rSCAN predicts that the Zn_Pt^{×} defect in Pt2CuZn [P4/mmm, tetragonal] (32-atom simulation cell, with respect to the elemental phases) (remark: doubtful: it includes the strain energy of another functional's geometry) has an E_form of -0.2 eV.

r²SCAN predicts that a neutral Mg vacancy (site 1 of 3) in Mg5Rh4In [P4/mmm] (40-atom cell, from the pure elements) has an E_form of 3.6 eV.

PBEsol predicts that the V_Si^{×} defect (site 3 of 3) in CoSi4 [P3_121, trigonal] (silicon-rich, 30 atoms/cell) has an E_form of 1.8 eV.

LDA gives the Cl_Os^{×} defect in OsTlCl6 [R-3m, rhombohedral] (32-atom simulation cell, with respect to the elemental phases) (remark: doubtful: it includes the strain energy of another functional's geometry) an E_form of 4.8 eV.

PBEsol predicts that the Cu_i^{×} defect in InGa6AlN8 [F-43m, cubic] (32-atom simulation cell, with respect to the elemental phases) has an E_form of 4.5 eV.

HSE06 predicts that the V_Mn^{×} defect in Hf3MnN [Cmcm, orthorhombic] (30-atom simulation cell, with respect to the elemental phases) (remark: doubtful: it includes the strain energy of another functional's geometry) has an E_form of -0.6 eV.

r2SCAN+SOC gives the C_i^{×} defect in TiHf4NbC6 [P3m1, trigonal] (48-atom simulation cell, with respect to the elemental phases) (remark: doubtful: it includes the strain energy of another functional's geometry) an E_form of 3.2 eV.

PBEsol predicts that the Zn_Te^{×} defect (site 3 of 3) in Cd3Zn2Te5 [I-4m2, tetragonal] (30-atom simulation cell, with respect to the elemental phases) has an E_form of 3.1 eV.

r2SCAN+D3(BJ)-ATM+SOC predicts that the Y_Sc^{×} defect (site 2 of 2) in YScN2 [P2/m, monoclinic] (24-atom simulation cell, with respect to the elemental phases) (remark: doubtful: it includes the strain energy of another functional's geometry) has an E_form of 0.6 eV.

PBEsol predicts that the Ga_Rh^{×} defect (14-fold site) in Sc2Rh5GaB2 [P4/mbm, tetragonal] (40-atom simulation cell, with respect to the elemental phases) has an E_form of 2.1 eV.

PBEsol predicts that the Co_Fe^{×} defect (next to 2 Co, 6 Fe, 2 Mn and 2 Pt) in MnFe3Co3Pt [P4mm, tetragonal] (32-atom simulation cell, with respect to the elemental phases) (remark: not the ground state) has an E_form of -0.1 eV.

LDA gives the O_i^{×} defect in HfZr2Zn3 [P4/mmm, tetragonal] (24-atom simulation cell, with respect to the elemental phases) (remark: doubtful: it includes the strain energy of another functional's geometry) an E_form of -4.4 eV.